{"compound": "GaAl2As3 (gallium aluminum arsenide)", "space_group": "No. 9", "system": "H_i", "method": "r²SCAN with HSE06 band edges", "transition level ε(+/-) measured from the VBM [eV]": 0.91, "transition level ε(+/-) measured down from the CBM [eV]": 1.17}
{"compound": "aluminum thiophosphate (AlPS4)", "space_group": "No. 112", "system": "S_Al", "method": "HSE06", "transition level ε(+/0) measured from the VBM [eV]": 0.82, "transition level ε(+/0) measured down from the CBM [eV]": 2.90, "transition level ε(0/-) measured from the VBM [eV]": 1.20, "transition level ε(0/-) measured down from the CBM [eV]": 2.52}